Relaxed structures from a DFT study of CHNC adsorbed on Pt(111)

They can include metastable forms and reference structures, such as a clean host or a free molecule. Learned potentials proposed many of the starting structures, and made any amorphous part.

A slab (C2HNPt76), relaxed in rev-vdW-DF2 with the first 38 atoms held:
80
Lattice="12.1874 0 0 -6.0937 10.5546 0 0 0 22.5" pbc="T T F"
Pt 0 0 6
Pt 4.811 0.555 6
Pt 9.622 1.111 6
Pt 2.245 1.667 6
Pt 7.056 2.222 6
Pt -0.321 2.777 6
Pt 4.49 3.333 6
Pt 9.301 3.889 6
Pt 1.924 4.444 6
Pt 6.735 5 6
Pt -0.641 5.555 6
Pt 4.169 6.111 6
Pt -3.207 6.666 6
Pt 1.604 7.222 6
Pt 6.414 7.777 6
Pt -0.962 8.333 6
Pt 3.849 8.888 6
Pt -3.528 9.444 6
Pt 1.283 9.999 6
Pt 3.207 0.37 8.283
Pt 8.018 0.926 8.283
Pt 0.641 1.481 8.283
Pt 5.452 2.037 8.283
Pt 10.263 2.592 8.283
Pt 2.886 3.148 8.283
Pt 7.697 3.703 8.283
Pt 0.321 4.259 8.283
Pt 5.132 4.814 8.283
Pt -2.245 5.37 8.283
Pt 2.566 5.925 8.283
Pt 7.377 6.481 8.283
Pt 0 7.036 8.283
Pt 4.811 7.592 8.283
Pt -2.566 8.147 8.283
Pt 2.245 8.703 8.283
Pt -5.132 9.258 8.283
Pt -0.321 9.814 8.283
Pt 4.49 10.369 8.283
Pt 1.615 0.168 10.527
Pt 6.433 0.743 10.539
Pt 11.241 1.282 10.53
Pt 3.866 1.857 10.532
Pt 8.678 2.418 10.532
Pt 1.299 2.962 10.537
Pt 6.119 3.537 10.539
Pt -1.267 4.073 10.533
Pt 3.544 4.633 10.54
Pt 5.455 9.048 10.546
Pt -1.915 9.632 10.533
Pt 2.902 10.179 10.537
Pt 8.365 5.223 10.6
Pt 0.991 5.754 10.553
Pt 5.767 6.3 10.554
Pt -1.594 6.854 10.569
Pt 3.176 7.397 10.607
Pt -4.144 7.931 10.603
Pt 0.673 8.506 10.553
Pt 4.847 0.627 12.831
Pt 9.667 1.103 12.827
Pt 2.286 1.663 12.83
Pt 7.092 2.263 12.83
Pt -0.278 2.715 12.824
Pt 4.532 3.363 12.835
Pt 9.334 3.872 12.827
Pt 2.004 4.399 12.838
Pt 6.767 5.017 12.848
Pt -0.556 5.423 12.798
Pt -0.911 8.485 12.793
Pt -3.512 9.475 12.832
Pt 1.348 10.073 12.835
Pt -6.058 10.534 12.829
Pt 4.173 6.13 12.866
Pt 6.432 7.781 12.855
Pt 3.849 8.882 12.856
Pt -3.133 6.682 13.116
Pt 1.61 7.224 13.165
C -0.241 7.014 13.998
C -2.304 6.785 14.923
N -1.019 6.928 15.114
H -2.96 6.717 15.802

A slab (C2HNPt76), relaxed in rev-vdW-DF2 with the first 38 atoms held:
80
Lattice="12.1874 0 0 -6.0937 10.5546 0 0 0 22.5" pbc="T T F"
Pt 0 0 6
Pt 4.811 0.555 6
Pt 9.622 1.111 6
Pt 2.245 1.667 6
Pt 7.056 2.222 6
Pt -0.321 2.777 6
Pt 4.49 3.333 6
Pt 9.301 3.889 6
Pt 1.924 4.444 6
Pt 6.735 5 6
Pt -0.641 5.555 6
Pt 4.169 6.111 6
Pt -3.207 6.666 6
Pt 1.604 7.222 6
Pt 6.414 7.777 6
Pt -0.962 8.333 6
Pt 3.849 8.888 6
Pt -3.528 9.444 6
Pt 1.283 9.999 6
Pt 3.207 0.37 8.283
Pt 8.018 0.926 8.283
Pt 0.641 1.481 8.283
Pt 5.452 2.037 8.283
Pt 10.263 2.592 8.283
Pt 2.886 3.148 8.283
Pt 7.697 3.703 8.283
Pt 0.321 4.259 8.283
Pt 5.132 4.814 8.283
Pt -2.245 5.37 8.283
Pt 2.566 5.925 8.283
Pt 7.377 6.481 8.283
Pt 0 7.036 8.283
Pt 4.811 7.592 8.283
Pt -2.566 8.147 8.283
Pt 2.245 8.703 8.283
Pt -5.132 9.258 8.283
Pt -0.321 9.814 8.283
Pt 4.49 10.369 8.283
Pt 1.599 0.202 10.515
Pt 6.419 0.766 10.539
Pt 11.219 1.296 10.526
Pt 3.851 1.886 10.529
Pt 8.663 2.432 10.53
Pt 1.281 2.981 10.538
Pt 6.114 3.559 10.54
Pt -1.279 4.081 10.537
Pt 3.535 4.656 10.533
Pt 5.775 6.317 10.542
Pt 5.444 9.066 10.535
Pt 2.878 10.188 10.532
Pt 8.367 5.243 10.602
Pt 0.973 5.764 10.553
Pt -1.585 6.861 10.591
Pt 3.168 7.419 10.589
Pt -4.145 7.968 10.572
Pt 0.627 8.518 10.594
Pt -1.907 9.656 10.559
Pt 12.167 0.006 12.824
Pt 4.815 0.743 12.842
Pt 9.623 1.127 12.825
Pt 2.254 1.716 12.838
Pt 7.07 2.299 12.838
Pt -0.31 2.717 12.833
Pt 4.521 3.425 12.839
Pt 9.309 3.87 12.839
Pt 1.989 4.431 12.822
Pt -0.6 5.396 12.826
Pt 4.213 6.154 12.845
Pt 6.423 7.813 12.844
Pt 3.843 8.924 12.845
Pt -3.618 9.567 12.812
Pt 1.297 10.087 12.822
Pt 6.773 5.056 12.854
Pt -1.067 8.612 12.892
Pt -3.132 6.662 13.013
Pt 1.678 7.25 13.032
C -0.043 6.921 13.934
C -2.152 7.56 14.539
N -0.831 7.418 14.892
H -2.765 8.059 15.3

A slab (C2HNPt76), relaxed in rev-vdW-DF2 with the first 38 atoms held:
80
Lattice="12.1874 0 0 -6.0937 10.5546 0 0 0 22.5" pbc="T T F"
Pt 0 0 6
Pt 4.811 0.555 6
Pt 9.622 1.111 6
Pt 2.245 1.667 6
Pt 7.056 2.222 6
Pt -0.321 2.777 6
Pt 4.49 3.333 6
Pt 9.301 3.889 6
Pt 1.924 4.444 6
Pt 6.735 5 6
Pt -0.641 5.555 6
Pt 4.169 6.111 6
Pt -3.207 6.666 6
Pt 1.604 7.222 6
Pt 6.414 7.777 6
Pt -0.962 8.333 6
Pt 3.849 8.888 6
Pt -3.528 9.444 6
Pt 1.283 9.999 6
Pt 3.207 0.37 8.283
Pt 8.018 0.926 8.283
Pt 0.641 1.481 8.283
Pt 5.452 2.037 8.283
Pt 10.263 2.592 8.283
Pt 2.886 3.148 8.283
Pt 7.697 3.703 8.283
Pt 0.321 4.259 8.283
Pt 5.132 4.814 8.283
Pt -2.245 5.37 8.283
Pt 2.566 5.925 8.283
Pt 7.377 6.481 8.283
Pt 0 7.036 8.283
Pt 4.811 7.592 8.283
Pt -2.566 8.147 8.283
Pt 2.245 8.703 8.283
Pt -5.132 9.258 8.283
Pt -0.321 9.814 8.283
Pt 4.49 10.369 8.283
Pt 1.597 0.184 10.538
Pt 6.419 0.738 10.535
Pt 3.845 1.85 10.529
Pt 6.1 3.515 10.536
Pt 3.526 4.629 10.524
Pt 0.958 5.735 10.54
Pt 5.781 6.291 10.528
Pt -1.603 6.831 10.536
Pt 3.207 7.422 10.534
Pt -4.166 7.944 10.535
Pt 0.643 8.52 10.532
Pt 5.456 9.079 10.537
Pt -1.929 9.62 10.532
Pt 11.223 1.317 10.614
Pt 8.67 2.403 10.569
Pt 1.265 2.959 10.57
Pt -1.281 4.044 10.615
Pt 8.364 5.15 10.575
Pt 2.908 10.215 10.576
Pt 4.806 0.538 12.823
Pt 2.31 1.643 12.834
Pt 6.983 2.215 12.822
Pt 4.489 3.348 12.827
Pt 1.984 4.482 12.833
Pt 6.696 5.032 12.835
Pt -0.637 5.58 12.825
Pt 4.17 6.127 12.822
Pt -3.218 6.682 12.839
Pt 1.607 7.227 12.831
Pt 6.413 7.779 12.834
Pt -0.976 8.328 12.826
Pt 3.85 8.879 12.837
Pt -3.526 9.439 12.83
Pt 1.251 9.969 12.83
Pt -6.08 10.529 12.827
Pt 9.544 1.037 12.978
Pt -0.119 2.801 13.05
Pt 9.204 3.947 12.976
C 9.867 2.551 14.144
C -0.386 2.772 15.006
N 10.546 2.629 15.309
H 0.392 2.859 15.772

A slab (C2HNPt76), relaxed in rev-vdW-DF2 with the first 38 atoms held:
80
Lattice="12.1874 0 0 -6.0937 10.5546 0 0 0 22.5" pbc="T T F"
Pt 0 0 6
Pt 4.811 0.555 6
Pt 9.622 1.111 6
Pt 2.245 1.667 6
Pt 7.056 2.222 6
Pt -0.321 2.777 6
Pt 4.49 3.333 6
Pt 9.301 3.889 6
Pt 1.924 4.444 6
Pt 6.735 5 6
Pt -0.641 5.555 6
Pt 4.169 6.111 6
Pt -3.207 6.666 6
Pt 1.604 7.222 6
Pt 6.414 7.777 6
Pt -0.962 8.333 6
Pt 3.849 8.888 6
Pt -3.528 9.444 6
Pt 1.283 9.999 6
Pt 3.207 0.37 8.283
Pt 8.018 0.926 8.283
Pt 0.641 1.481 8.283
Pt 5.452 2.037 8.283
Pt 10.263 2.592 8.283
Pt 2.886 3.148 8.283
Pt 7.697 3.703 8.283
Pt 0.321 4.259 8.283
Pt 5.132 4.814 8.283
Pt -2.245 5.37 8.283
Pt 2.566 5.925 8.283
Pt 7.377 6.481 8.283
Pt 0 7.036 8.283
Pt 4.811 7.592 8.283
Pt -2.566 8.147 8.283
Pt 2.245 8.703 8.283
Pt -5.132 9.258 8.283
Pt -0.321 9.814 8.283
Pt 4.49 10.369 8.283
Pt 1.604 0.187 10.529
Pt 6.417 0.732 10.529
Pt 11.239 1.304 10.537
Pt 3.85 1.851 10.537
Pt 8.668 2.405 10.532
Pt 6.095 3.517 10.534
Pt -1.266 4.08 10.536
Pt 8.337 5.181 10.53
Pt -1.595 6.846 10.539
Pt -4.182 7.948 10.531
Pt 5.445 9.066 10.537
Pt -1.922 9.62 10.525
Pt 2.89 10.174 10.54
Pt 1.301 2.996 10.576
Pt 3.528 4.633 10.569
Pt 0.989 5.75 10.613
Pt 5.738 6.291 10.576
Pt 3.192 7.388 10.615
Pt 0.657 8.498 10.571
Pt 4.813 0.547 12.832
Pt 9.634 1.124 12.828
Pt 2.25 1.616 12.831
Pt 7.083 2.232 12.829
Pt -0.316 2.767 12.835
Pt 4.547 3.27 12.823
Pt 9.324 3.886 12.826
Pt 6.793 4.984 12.833
Pt -0.651 5.549 12.827
Pt -3.204 6.668 12.832
Pt 6.431 7.778 12.837
Pt -1.018 8.365 12.835
Pt 3.87 8.911 12.825
Pt -3.533 9.43 12.82
Pt 1.278 10.072 12.836
Pt -6.086 10.55 12.828
Pt 1.938 4.333 12.975
Pt 4.282 6.076 12.975
Pt 1.487 7.392 13.052
C 2.813 5.604 14.146
C 1.651 7.171 15.005
N 2.404 6.156 15.309
H 1.186 7.798 15.774

A slab (C2HNPt76), relaxed in rev-vdW-DF2 with the first 38 atoms held:
80
Lattice="12.1874 0 0 -6.0937 10.5546 0 0 0 22.5" pbc="T T F"
Pt 0 0 6
Pt 4.811 0.555 6
Pt 9.622 1.111 6
Pt 2.245 1.667 6
Pt 7.056 2.222 6
Pt -0.321 2.777 6
Pt 4.49 3.333 6
Pt 9.301 3.889 6
Pt 1.924 4.444 6
Pt 6.735 5 6
Pt -0.641 5.555 6
Pt 4.169 6.111 6
Pt -3.207 6.666 6
Pt 1.604 7.222 6
Pt 6.414 7.777 6
Pt -0.962 8.333 6
Pt 3.849 8.888 6
Pt -3.528 9.444 6
Pt 1.283 9.999 6
Pt 3.207 0.37 8.283
Pt 8.018 0.926 8.283
Pt 0.641 1.481 8.283
Pt 5.452 2.037 8.283
Pt 10.263 2.592 8.283
Pt 2.886 3.148 8.283
Pt 7.697 3.703 8.283
Pt 0.321 4.259 8.283
Pt 5.132 4.814 8.283
Pt -2.245 5.37 8.283
Pt 2.566 5.925 8.283
Pt 7.377 6.481 8.283
Pt 0 7.036 8.283
Pt 4.811 7.592 8.283
Pt -2.566 8.147 8.283
Pt 2.245 8.703 8.283
Pt -5.132 9.258 8.283
Pt -0.321 9.814 8.283
Pt 4.49 10.369 8.283
Pt 6.409 0.742 10.528
Pt 11.213 1.3 10.518
Pt 8.643 2.408 10.532
Pt 6.073 3.529 10.549
Pt -1.281 4.065 10.532
Pt 3.538 4.626 10.549
Pt 8.328 5.182 10.538
Pt 0.976 5.71 10.546
Pt -1.603 6.838 10.536
Pt 3.219 7.391 10.541
Pt 0.655 8.5 10.532
Pt -1.904 9.619 10.521
Pt 2.893 10.173 10.537
Pt 1.614 0.191 10.555
Pt 3.818 1.841 10.592
Pt 1.302 2.923 10.589
Pt 5.792 6.336 10.627
Pt -4.182 7.957 10.57
Pt 5.467 9.056 10.568
Pt 12.091 0.033 12.795
Pt 4.86 0.545 12.832
Pt 9.582 1.132 12.825
Pt 7.039 2.223 12.833
Pt -0.353 2.808 12.829
Pt 9.285 3.888 12.833
Pt 6.738 4.986 12.85
Pt -0.618 5.54 12.833
Pt -3.18 6.627 12.83
Pt 1.62 7.203 12.831
Pt -0.913 8.298 12.829
Pt 3.815 8.871 12.829
Pt -3.427 9.387 12.798
Pt 1.287 9.994 12.826
Pt 4.46 3.302 12.857
Pt 1.927 4.392 12.851
Pt 4.168 6.084 12.855
Pt 2.23 1.611 13.195
Pt 6.421 7.787 13.166
C -4.602 10.469 14.032
C 6.763 8.57 14.962
N -4.908 9.757 15.155
H 6.505 7.968 15.844
